r2SCAN on r2SCAN+rVV10 geometries run on freestanding Hf0.5Zr0.5O2 membrane with (010) faces and 6 cation layers, derived from the monoclinic P21/c polymorph, alternating Hf/Zr layers, coverage of 4 H2O per 27 Å² surface cell on each side (remark: not checked against measurements) finished: total energy referenced to the bulk monoclinic (P21/c) crystal and isolated H2O molecules at T = 0 K = -274.7 meV per cation